Calculated properties

CsRbPdHgI6 [P42/mmc] / optB88-vdW (remark: doubtful: it includes the strain energy of another functional's geometry) / energy relative to the I-4m2 order -0.324 meV/atom
W2Ta3 [Fmmm], on the lattice of W2Mo3 / r2SCAN / density of states within about 0.2 eV of the Fermi level 0.732 states/eV per atom
Mn6Pd7Al13 [R-3] / PBE / largest spin moment on one atom 2.800 μB
CuPb4Se4S4 [R3m], -1.2% biaxial strain in the (0001) plane / PBE / volume 27.2 Å³ per atom
PtCdS2 [P4/mmm] / PBEsol / density of states within about 0.2 eV of the Fermi level 0.318 states/eV per atom / mean Fermi velocity 8.842 10⁵ m/s / shear modulus (Hill average) 39.57 GPa / Young's modulus (Hill average) 107.1 GPa / elastic constant C11 184.7 GPa / elastic constant C12 135.2 GPa
WVN2 [P-3m1] / PBEsol / density of states within about 0.2 eV of the Fermi level 0.483 states/eV per atom / mean Fermi velocity 5.017 10⁵ m/s
ZrMoS4, sheet / PBE / work function 6.27 eV
MgZnSi2O6 [Cm], +2% uniaxial strain along [010] / PET-OMat-S (machine-learned potential) / volume 10.7 Å³ per atom